Computed values

* Hf2SnS4Te2 (P3m1): r²SCAN+D3(BJ) mean atomic volume 25.3 Å3/atom